Crystal  System  Theory  Remark  Result
gas-phase reaction Y(dmap)3 + H2O → Y(OH)(dmap)2 + Hdmap  dmap: 1-dimethylamino-2-propoxo  transition-state theory on PBE0-D3(BJ)  not checked against measurements; the saddle lies below the separated products; the reactants first form a complex; the barrier from the reactants' complex may be much higher  log10 of the rate per molecule in s⁻¹ under 100 Pa of the co-reactant (200 °C) 5.6; log10 of the rate per molecule in s⁻¹ under 100 Pa of the co-reactant (300 °C) 6.4; log10 of the rate per molecule in s⁻¹ under 100 Pa of the co-reactant (400 °C) 5.8
gas-phase reaction CoI2 + H2 → CoHI + HI  -  transition-state theory on ωB97M-V//PBE0-D3(BJ)  not checked against measurements; the saddle lies below the separated products; spin-orbit coupling is treated only roughly; oxidative addition wasn't searched  log10 of the rate per molecule in s⁻¹ under 100 Pa of the co-reactant (200 °C) -9.1; log10 of the rate per molecule in s⁻¹ under 100 Pa of the co-reactant (300 °C) -6.4; log10 of the rate per molecule in s⁻¹ under 100 Pa of the co-reactant (400 °C) -4.6
gas-phase reaction SiMe(NMe2)3 + H2O → Si(NMe2)3(OH) + CH4  -  transition-state theory on ωB97M-V//PBE0-D3(BJ)  not checked against measurements; the barrier from the reactants' complex may be much higher  log10 of the rate per molecule in s⁻¹ under 100 Pa of the co-reactant (200 °C) -20.7; log10 of the rate per molecule in s⁻¹ under 100 Pa of the co-reactant (300 °C) -16.8; log10 of the rate per molecule in s⁻¹ under 100 Pa of the co-reactant (400 °C) -14.0
the gas-phase reaction SiF4 + H2S → SiF3(SH) + HF  -  transition-state theory on ωB97M(2)//PBE0-D3(BJ)  not checked against measurements; the barrier from the reactants' complex may be much higher  log10 of the rate per molecule in s⁻¹ under 100 Pa of the co-reactant (200 °C) -16.3; log10 of the rate per molecule in s⁻¹ under 100 Pa of the co-reactant (300 °C) -12.9; log10 of the rate per molecule in s⁻¹ under 100 Pa of the co-reactant (400 °C) -10.5
gas-phase reaction As(NMe2)3 + HF → AsF(NMe2)2 + HNMe2  -  transition-state theory on r2SCAN-D4//PBE0-D3(BJ)  not checked against measurements; the reactants first form a complex; the barrier from the reactants' complex may be much higher  log10 of the rate per molecule in s⁻¹ under 100 Pa of the co-reactant (200 °C) 3.8; log10 of the rate per molecule in s⁻¹ under 100 Pa of the co-reactant (300 °C) 3.6; log10 of the rate per molecule in s⁻¹ under 100 Pa of the co-reactant (400 °C) 3.4
gas-phase reaction Rh(allyl)(CO)2 + NH3 → Rh(NH2)(CO)2 + propene  -  transition-state theory on ωB97M-V//PBE0-D3(BJ)  not checked against measurements; the saddle lies below the separated products; the barrier from the reactants' complex may be much higher  log10 of the rate per molecule in s⁻¹ under 100 Pa of the co-reactant (200 °C) -7.4; log10 of the rate per molecule in s⁻¹ under 100 Pa of the co-reactant (300 °C) -5.7; log10 of the rate per molecule in s⁻¹ under 100 Pa of the co-reactant (400 °C) -4.4
gas-phase reaction Hf(OEt)4 + NH3 → Hf(NH2)(OEt)3 + EtOH  -  transition-state theory on ωB97M(2)//PBE0-D3(BJ)  not checked against measurements; the saddle lies below the separated products; the barrier from the reactants' complex may be much higher  log10 of the rate per molecule in s⁻¹ under 100 Pa of the co-reactant (200 °C) -3.8; log10 of the rate per molecule in s⁻¹ under 100 Pa of the co-reactant (300 °C) -2.9; log10 of the rate per molecule in s⁻¹ under 100 Pa of the co-reactant (400 °C) -2.3
the gas-phase reaction RhF3 + NH3 → RhF2(NH2) + HF  -  transition-state theory on ωB97M(2)//ωB97M-V  not checked against measurements; the saddle lies below the separated products; a ground state's spin is unsure; the reactants first form a complex; the barrier from the reactants' complex may be much higher  log10 of the rate per molecule in s⁻¹ under 100 Pa of the co-reactant (400 °C) 6.7
gas-phase reaction BiBr3 + H2O → BiBr2(OH) + HBr  -  transition-state theory on r2SCAN-D4//ωB97M-V  not checked against measurements; the saddle lies below the separated products; the barrier from the reactants' complex may be much higher  log10 of the rate per molecule in s⁻¹ under 100 Pa of the co-reactant (200 °C) -1.9; log10 of the rate per molecule in s⁻¹ under 100 Pa of the co-reactant (300 °C) -1.0; log10 of the rate per molecule in s⁻¹ under 100 Pa of the co-reactant (400 °C) -0.4
gas-phase reaction Ta(OMe)5 + H2O → Ta(OH)(OMe)4 + MeOH  -  transition-state theory on ωB97M(2)//PBE0-D3(BJ)  not checked against measurements; the saddle lies below the separated products; the reactants first form a complex; the barrier from the reactants' complex may be much higher  log10 of the rate per molecule in s⁻¹ under 100 Pa of the co-reactant (200 °C) 3.5; log10 of the rate per molecule in s⁻¹ under 100 Pa of the co-reactant (300 °C) 3.2; log10 of the rate per molecule in s⁻¹ under 100 Pa of the co-reactant (400 °C) 3.0
gas-phase reaction MoCp(allyl)(CO)2 + H2 → Mo(allyl)H(CO)2 + CpH  -  transition-state theory on PBE0-D3(BJ)  not checked against measurements; the saddle lies below the separated products; oxidative addition wasn't searched  log10 of the rate per molecule in s⁻¹ under 100 Pa of the co-reactant (200 °C) -19.8; log10 of the rate per molecule in s⁻¹ under 100 Pa of the co-reactant (300 °C) -15.5; log10 of the rate per molecule in s⁻¹ under 100 Pa of the co-reactant (400 °C) -12.5
gas-phase reaction Hf(NEtMe)4 + HF → HfF(NEtMe)3 + HNEtMe  -  transition-state theory on ωB97M-V//PBE0-D3(BJ)  not checked against measurements; the reactants first form a complex; a lower saddle may have been missed; the barrier from the reactants' complex may be much higher  log10 of the rate per molecule in s⁻¹ under 100 Pa of the co-reactant (300 °C) 6.2; log10 of the rate per molecule in s⁻¹ under 100 Pa of the co-reactant (400 °C) 5.6
gas-phase reaction Al(OtBu)3 + H2O → Al(OH)(OtBu)2 + tBuOH  -  transition-state theory on CCSD(T)//PBE0-D3(BJ)  not checked against measurements; the saddle lies below the separated products; the reactants first form a complex; the barrier from the reactants' complex may be much higher  log10 of the rate per molecule in s⁻¹ under 100 Pa of the co-reactant (400 °C) 6.8
the gas-phase reaction TiBr4 + H2S → TiBr3(SH) + HBr  -  transition-state theory on CCSD(T)//PBE0-D3(BJ)  not checked against measurements; the barrier from the reactants' complex may be much higher  log10 of the rate per molecule in s⁻¹ under 100 Pa of the co-reactant (200 °C) -7.2; log10 of the rate per molecule in s⁻¹ under 100 Pa of the co-reactant (300 °C) -5.3; log10 of the rate per molecule in s⁻¹ under 100 Pa of the co-reactant (400 °C) -4.0
gas-phase reaction WCp2H2 + HF → WCp2HF + H2  -  transition-state theory on ωB97M-V//PBE0-D3(BJ)  not checked against measurements; the barrier from the reactants' complex may be much higher  log10 of the rate per molecule in s⁻¹ under 100 Pa of the co-reactant (200 °C) -15.3; log10 of the rate per molecule in s⁻¹ under 100 Pa of the co-reactant (300 °C) -12.0; log10 of the rate per molecule in s⁻¹ under 100 Pa of the co-reactant (400 °C) -9.7
gas-phase reaction B(OtBu)3 + NH3 → B(NH2)(OtBu)2 + tBuOH  -  transition-state theory on CCSD(T)//PBE0-D3(BJ)  not checked against measurements; the barrier from the reactants' complex may be much higher  log10 of the rate per molecule in s⁻¹ under 100 Pa of the co-reactant (200 °C) -11.1; log10 of the rate per molecule in s⁻¹ under 100 Pa of the co-reactant (300 °C) -8.8; log10 of the rate per molecule in s⁻¹ under 100 Pa of the co-reactant (400 °C) -7.1
gas-phase reaction Ga(NMe2)3 + H2O → Ga(NMe2)2(OH) + HNMe2  -  transition-state theory on r2SCAN-D4//PBE0-D3(BJ)  not checked against measurements; the saddle lies below the separated products; the reactants first form a complex; the barrier from the reactants' complex may be much higher  log10 of the rate per molecule in s⁻¹ under 100 Pa of the co-reactant (200 °C) 5.7; log10 of the rate per molecule in s⁻¹ under 100 Pa of the co-reactant (300 °C) 5.1; log10 of the rate per molecule in s⁻¹ under 100 Pa of the co-reactant (400 °C) 4.8
gas-phase reaction GaH3 + H2S → GaH2(SH) + H2  -  transition-state theory on r2SCAN-D4//PBE0-D3(BJ)  not checked against measurements; the barrier from the reactants' complex may be much higher  log10 of the rate per molecule in s⁻¹ under 100 Pa of the co-reactant (200 °C) 2.6; log10 of the rate per molecule in s⁻¹ under 100 Pa of the co-reactant (300 °C) 2.8; log10 of the rate per molecule in s⁻¹ under 100 Pa of the co-reactant (400 °C) 3.0
gas-phase reaction ZrI4 + HF → ZrFI3 + HI  -  transition-state theory on r2SCAN-D4//PBE0-D3(BJ)  not checked against measurements; the barrier from the reactants' complex may be much higher  log10 of the rate per molecule in s⁻¹ under 100 Pa of the co-reactant (200 °C) 4.0; log10 of the rate per molecule in s⁻¹ under 100 Pa of the co-reactant (300 °C) 3.9; log10 of the rate per molecule in s⁻¹ under 100 Pa of the co-reactant (400 °C) 3.9
the gas-phase reaction Rh(acac)3 + H2O → Rh(OH)(acac)2 + Hacac  acac: acetylacetonato  transition-state theory on ωB97M-V//PBE0-D3(BJ)  not checked against measurements; the saddle lies below the separated products; a lower saddle may have been missed; the barrier from the reactants' complex may be much higher  log10 of the rate per molecule in s⁻¹ under 100 Pa of the co-reactant (200 °C) -8.3; log10 of the rate per molecule in s⁻¹ under 100 Pa of the co-reactant (300 °C) -6.3; log10 of the rate per molecule in s⁻¹ under 100 Pa of the co-reactant (400 °C) -4.9
gas-phase reaction Ga(NMe2)3 + H2S → Ga(NMe2)2(SH) + HNMe2  -  transition-state theory on PBE0-D3(BJ)  not checked against measurements; the reactants first form a complex; the barrier from the reactants' complex may be much higher  log10 of the rate per molecule in s⁻¹ under 100 Pa of the co-reactant (200 °C) 3.7; log10 of the rate per molecule in s⁻¹ under 100 Pa of the co-reactant (300 °C) 3.4; log10 of the rate per molecule in s⁻¹ under 100 Pa of the co-reactant (400 °C) 3.3
gas-phase reaction MoCl6 + NH3 → MoCl5(NH2) + HCl  -  transition-state theory on PBE0-D3(BJ)  not checked against measurements; the barrier from the reactants' complex may be much higher  log10 of the rate per molecule in s⁻¹ under 100 Pa of the co-reactant (200 °C) -1.9; log10 of the rate per molecule in s⁻¹ under 100 Pa of the co-reactant (300 °C) -1.0; log10 of the rate per molecule in s⁻¹ under 100 Pa of the co-reactant (400 °C) -0.3
gas-phase reaction AsF3 + H2O → AsF2(OH) + HF  -  transition-state theory on ωB97M-V//PBE0-D3(BJ)  not checked against measurements; the barrier from the reactants' complex may be much higher  log10 of the rate per molecule in s⁻¹ under 100 Pa of the co-reactant (200 °C) -5.4; log10 of the rate per molecule in s⁻¹ under 100 Pa of the co-reactant (300 °C) -4.0; log10 of the rate per molecule in s⁻¹ under 100 Pa of the co-reactant (400 °C) -3.0
gas-phase reaction HfEt4 + H2S → HfEt3(SH) + C2H6  -  transition-state theory on ωB97M-V//PBE0-D3(BJ)  not checked against measurements; the barrier from the reactants' complex may be much higher  log10 of the rate per molecule in s⁻¹ under 100 Pa of the co-reactant (200 °C) 0.0; log10 of the rate per molecule in s⁻¹ under 100 Pa of the co-reactant (300 °C) 0.3; log10 of the rate per molecule in s⁻¹ under 100 Pa of the co-reactant (400 °C) 0.5